First-principles data

## FeScO3 in P63/mmc, (10-12) surface
r2SCAN+U results
surface energy σ: 1.43 J/m2

## Cr6CN3 in R3
DFT (r2SCAN) results
compression modulus: 188 GPa